First-principles data

According to DFT-PBE, Sc3YAl2N6 (space group C2) has a static dielectric constant of 45.0.
At the DFT-PBE level, SiGe$_{3}$C$_{4}$ (space group P-43m, #215) shows a static dielectric constant of 11.0.
According to DFT-PBEsol, CsRbSnCl6 (space group F-43m) has a static dielectric constant of 7.3.
According to DFT-PBE, Li$_{4}$GeS$_{2}$O$_{2}$ (space group Cmcm, #63) has a static dielectric constant of 41.3.
According to DFT-PBE, MgZnO$_{2}$ (space group P4/mmm, #123) (remark: doubtful) has a static dielectric constant of 17.8.
At the DFT-PBEsol level, Mg$_{3}$ZnSi$_{4}$O$_{12}$ (space group C2, #5) shows a static dielectric constant of 7.4.
According to DFT-PBEsol, willemite-II Si$_{3}$N$_{4}$ has a static dielectric constant of 9.5. As measured, Si3N4 (amorphous) has a static permittivity of 7 (low-frequency).
At the DFT-PBEsol level, Mg$_{2}$PCl (space group P-6m2, #187) (remark: doubtful) shows a static dielectric constant of 10.4.
At the DFT-PBE level, Cd$_{2}$SSe (space group Cm, #8) (remark: doubtful) shows a static dielectric constant of 10.9.
At the DFT-PBEsol level, Sc$_{2}$Ti$_{2}$O$_{7}$ (space group C2/m, #12) shows a static dielectric constant of 15.9.
According to DFT-PBE, ScInSiGeO$_{7}$ (space group P1, #1) has a static dielectric constant of 11.4.
At the DFT-PBEsol level, K4ICl3 (space group Pm-3m) shows a static dielectric constant of 7.2.
According to DFT-PBEsol, Al$_{5}$GaN$_{6}$ (space group P31m, #157) has a static dielectric constant of 8.9.
According to DFT-PBE, ZnO (space group F-43m) (remark: doubtful) has a static dielectric constant of 13.0. In experiments on ZnO (wurtzite, P63mc), the static permittivity is 8.5 (298 K).
According to DFT-PBE, ScIn2Al2GaN6 (space group Cm) has a static dielectric constant of 11.8.
At the DFT-PBEsol level, Mg3Zn3TeSe5 (space group P31m) shows a static dielectric constant of 9.0.
According to DFT-r2SCAN, NaLi$_{3}$PbO$_{4}$ (space group P-1, #2) has a static dielectric constant of 14.1.
According to DFT-PBEsol, half-Heusler TiNiSi (remark: doubtful) has a static dielectric constant of 27.5.
At the DFT-PBEsol level, Sr$_{2}$ZrTiO$_{6}$ (space group I4/m, #87) shows a static dielectric constant of 73.8.
At the DFT-PBEsol level, Y$_{2}$ScAlO$_{6}$ (space group P-6m2, #187) shows a static dielectric constant of 18.6.
At the DFT-r2SCAN level, Mg$_{2}$SnSiN$_{4}$ (space group Pc, #7) shows a static dielectric constant of 9.1.
At the DFT-PBEsol level, Ga5P2As3 (space group Imm2) (remark: doubtful) shows a static dielectric constant of 14.5.
According to DFT-PBEsol, ZrGeO$_{4}$ (space group F222, #22) has a static dielectric constant of 13.2.
At the DFT-PBEsol level, ScGa$_{2}$Al$_{3}$N$_{6}$ (space group Cm, #8) shows a static dielectric constant of 10.1.
According to DFT-PBEsol, Rb2BrI (space group P4/mmm) has a static dielectric constant of 8.3.
At the DFT-PBEsol level, AuReO$_{4}$ (space group I4$_{1}$/a, #88) (remark: doubtful) shows a static dielectric constant of 15.1.
At the DFT-PBEsol level, ScInO$_{3}$ (space group R3c, #161) shows a static dielectric constant of 16.2.
According to DFT-PBE, Ca$_{2}$SnO$_{4}$ (space group Pbam, #55) has a static dielectric constant of 13.2.
At the DFT-PBEsol level, SnSi$_{3}$O$_{8}$ (space group P2, #3) shows a static dielectric constant of 13.3.
At the DFT-PBEsol level, AlIn$_{3}$S$_{6}$ (space group R3, #146) (remark: doubtful) shows a static dielectric constant of 19.3.
According to DFT-PBE, GeC2N4 (space group Pn-3m) has a static dielectric constant of 4.9.
According to DFT-PBEsol, MgV2O6 (space group C2/m) has a static dielectric constant of 11.5.